First-principles data

Formula  Space group  Functional  Remark  Result
La2Cu2Zn  Cmmm  r2SCAN meta-GGA  -  ε′(633 nm) -11; imaginary part of the relative permittivity at 633 nm 15
LiMgPSe₄  I-4, tetragonal  r²SCAN+SOC  -  r2SCAN gap with SOC 2.03 eV
Zr₂FeCo₃  P6₃/mmc, hexagonal  r2SCAN meta-GGA  -  occupation n_4d per Zr atom 3.2; band center ε_4d − EF of occupied Zr states -2.42 eV; occupation n_3d per Fe atom 6.7; band center ε_3d − EF of occupied Fe states -3.03 eV; occupation n_3d per Co atom 7.8; band center ε_3d − EF of occupied Co states -2.39 eV
C₇H₃BaNO₄  C2/c, monoclinic  HSE06 hybrid DFT  -  theoretical energy band gap 4.46 eV
Ba₂Mg₆Ge₃  P-62m, hexagonal  r2SCAN meta-GGA  -  enthalpy of formation -0.40 eV/atom
CsI₅  Cmcm, orthorhombic  r²SCAN+rVV10  -  volume 46.3 Å³/atom
Ni₅AlTe₂  I4/mmm, tetragonal  r²SCAN+rVV10  -  occupation n_5p per Te atom 4.2; band center ε_5p − EF of occupied Te states -3.78 eV
Ca₄In₃Ge  P4/mmm, tetragonal  r2SCAN meta-GGA  -  G 19.4 GPa; modulus of elasticity in tension 50.0 GPa; Poisson's ratio (μ) 0.29; density ρ 4.42 g/cm^3; hydrostatic bulk modulus 39.8 GPa; universal anisotropy 4.6
NaLi₂TaO₄  I-42m, tetragonal  r2SCAN meta-GGA  -  enthalpy of formation -2.58 eV/atom
Fe₆CoNi  R-3m, rhombohedral  r2SCAN meta-GGA  -  volume 11.5 Å³/atom
RbAuCl2  P63/mmc  r²SCAN+rVV10  -  enthalpy of formation -1.22 eV/atom
LaZr₂Pd₉  P4/mmm, tetragonal  r2SCAN meta-GGA  -  avg. Bader vol. (La) 17.8 Å^3; avg. Bader vol. (Zr) 12.6 Å^3; avg. Bader vol. (Pd) 17.6 Å^3
DyHg  Pm-3m, cubic  r2SCAN meta-GGA  metallic, and in good metals electrons carry most of the heat  B/G ratio 2.57; longitudinal sound velocity 3.09 km/s; S-wave velocity VS 1.57 km/s; average sound speed v_avg 1.75 km/s; Debye temperature θD 178 K; minimum lattice thermal conductivity κ_min 0.40 W m-1 K-1
Mn₃Pt  P-4m2, tetragonal  r2SCAN meta-GGA  -  DOS(EF) 0.59 per eV per atom
BaMg₆Ga₂  P4/mmm, tetragonal  r2SCAN meta-GGA  -  DOS(EF) 0.37 per eV per atom
TaNbV₂Ni₂  Amm2, orthorhombic  r2SCAN meta-GGA  -  volume-specific absorption cross-section σ_abs/V of a small sphere in H₂O (400–700 nm) 11 μm²/μm³; volume-specific absorption cross-section σ_abs/V of a small sphere in H₂O (700–1350 nm) 3.3 μm²/μm³
Li₆Pu₂O₇  P-1, triclinic  r²SCAN+U  -  modulus of the Pu atomic spin moment with SO coupling 3.31 Bohr magnetons
LaCu₂GaGe  P4/nmm, tetragonal  r2SCAN meta-GGA  -  ε′(633 nm) -1.4; imaginary part of the relative permittivity at 633 nm 14
W₂Ir₅Pd  Amm2, orthorhombic  r2SCAN meta-GGA  -  ε′(633 nm) 16; imaginary part of the relative permittivity at 633 nm 34
La2Co  P-1  r2SCAN meta-GGA  -  DOS(EF) 0.65 per eV per atom
Ag3AsSe4  I-42m  HSE06 hybrid DFT  -  theoretical direct gap Eg^dir 0.62 eV; theoretical band gap with SOC 0.53 eV; theoretical direct gap Eg,dir with spin-orbit coupling included 0.53 eV
LaPd3Si  P4mm  r2SCAN meta-GGA  -  elastic modulus c11 165 GPa; elastic modulus c12 71.0 GPa; elastic modulus c13 120 GPa; elastic modulus c33 174 GPa; elastic modulus c44 47.3 GPa; elastic modulus c66 28.1 GPa
ScHf₂Co₉  R-3m, rhombohedral  r2SCAN meta-GGA  -  average partial charge on scandium by Bader partitioning 1.60 e; average partial charge on hafnium by Bader partitioning 1.47 e; average partial charge on cobalt by Bader partitioning -0.50 e
Zr₃NiN  Cmcm, orthorhombic  r2SCAN meta-GGA  -  G 84.6 GPa; modulus of elasticity in tension 217 GPa; Poisson's ratio (μ) 0.28; density ρ 7.12 g/cm^3; hydrostatic bulk modulus 164 GPa; universal anisotropy 0.11